| Compound | Space group | Functional | Result |
|---|---|---|---|
| monoclinic GeP | C2/m | HSE06 + spin-orbit coupling | undoped carriers of each sign (600 K) 1.6e+15 per cm³; undoped carriers of each sign (900 K) 1.2e+17 per cm³ |
| K₄UO₂(PO₄)₂ | P4₂/nmc, no. 137 | r²SCAN | isochoric specific heat at 298 K 0.513 J/(g K) |
| Cu₃FeS₄ | I4̄2m, no. 121 | PBEsol | electron phonon coupling lambda (carriers by spin, minority) 0.19; transport electron phonon coupling (carriers by spin, minority) 0.20 |
| Sr₃Sc₄O₉ | R3, no. 146 | HSE06 | electronic permittivity 3.73; refractive index 1.93; birefringence 0.038; reflectance below the gap 0.101; electronic polarisability 24.9 Å³ per formula unit |